First-principles data

Compound & System & Method & Remark & Result \\
\hline
free-standing (110) slab of monoclinic (P21/c) HfO2 with 8 cation layers & 3 HCl(ads) per side per cell, cell area 38 Å² & r2SCAN+rVV10 & the same calculation in HSE06 missed its lab check; some molecules are loosely bound and turn easily; sensitive to the arrangement of H; the k-mesh can miss a band edge & ionisation energy (from the bulk band edge, face with the higher vacuum level) 8.81 eV; ionisation energy (from the bulk band edge, face with the lower vacuum level) 8.77 eV \\
unsupported 6-cation-layer ZrO2 (010) slab cleaved from the antipolar Pbca phase & 5 adsorbed H2O per face per 51 Å² surface unit cell, indices based on a 10.1 × 5.3 × 5.1 Å unit cell & one-shot HSE06 on r2SCAN+rVV10 orbitals and geometries & not checked against measurements; some molecules are loosely bound and turn easily; sensitive to the arrangement of H; the k-mesh can miss a band edge & ionisation energy (mean of both faces) 7.39 eV; electron affinity (mean of both faces) 1.77 eV; calculated band gap (counting any surface states) 5.6 eV \\